Simulation summary

Bi2Sb4Se6Te3, 2D form, both in-plane lattice constants changed by +1.2% by PBE+D3(BJ) → mean electron mass 0.10 m_e